Compound	Space group	Case	Theory	Remark	Result	measured
NpSn3	P4/mmm	-	PBEsol	-	near-Fermi-level density of states (DOS, window half-width ≈ 0.4 eV) 1.782 states/eV per atom; maximum atom-resolved spin moment 3.660 μB	NpSn3 (Pm-3m): ordered moment = 0.28 μB (for Np)
orthorhombic CsGdZnTe3	Cmcm, orthorhombic	point defect V_{Gd}^{0}, 36-atom cell	r2SCAN	doubtful	net magnetic moment of the simulation cell (spin only) 36.75 μB; maximum atom-resolved spin moment 7.050 μB	-
tetragonal LaRu2Si2N(100) surface	I4/mmm, tetragonal	6.1 Å film	r2SCAN	-	work function 4.23 eV	-
Cd3HgTe4	I-42m	-	r²SCAN+rVV10	-	computed max. energy gap near E_F 0.683 eV; computed energy gap between occupied and unoccupied states 0.683 eV	Cd0.75Hg0.25Te (alloy, F-43m): optical gap = 1.15 eV (film, electrodeposited as x = 0.72, annealed at 300 C with Hg loss, optical absorption)